Li2ErSbS4 (space group P2/m); r2SCAN meta-GGA; d<sub>NN</sub>(Li–S): 2.70 angstrom; d<sub>NN</sub>(Er–S): 2.71 angstrom; d<sub>NN</sub>(Sb–S): 2.73 angstrom
V<sub>4</sub>Ga<sub>2</sub>O<sub>9</sub> (space group C2/c, no. 15); r2SCAN+U shifted to the HSE06 gap; refractive index for 589 nm light polarised parallel to the a-axis: 2.26; n (E ∥ c, λ = 589 nm): 2.33; index of refraction along b at a wavelength of 589 nm: 2.51
PdTi<sub>3</sub>O (space group I4/mcm, no. 140); r2SCAN meta-GGA; intensity reflection coefficient at 450 nm: 52 %; intensity reflection coefficient at 550 nm: 49 %; intensity reflection coefficient at 633 nm: 53 %; intensity reflection coefficient at 650 nm: 54 %
lead niobate (space group R3, no. 146); r2SCAN meta-GGA; occupation n_6s per Pb atom: 1.8; VBM-referenced center of mass of the occupied Pb 6s partial DOS: -5.30 eV; occupation n_6p per Pb atom: 0.8; VBM-referenced center of mass of the occupied Pb 6p partial DOS: -2.58 eV; occupation n_4d per Nb atom: 2.5; VBM-referenced center of mass of the occupied Nb 4d partial DOS: -3.59 eV